First-principles data

OH-terminated α-cristobalite SiO2(101) bearing 4.9 single Si–OH groups per square nanometer, surface O atom (bonded to Si, and to Y of the adsorbate; level with the adsorbate-free surface's top heavy atom; one of 2 alike) beside the adsorbed product of the step Y-O-H* + HfCl4 → Y-O-HfCl3* + HCl (earlier: YCp3 binds at O-H and loses Cp as CpH, then H2O replaces the grafted group's Cp with OH, releasing CpH (twice)), adsorption density 0.61 nm⁻²; r2SCAN+rVV10 (remark: one OH had gained or lost an atom beforehand, which the equation doesn't show; the product may have lower forms); oxygen–silicon bond length 1.58 Å; distance from surface O to the bonded Y atom of the adsorbate 2.10 Å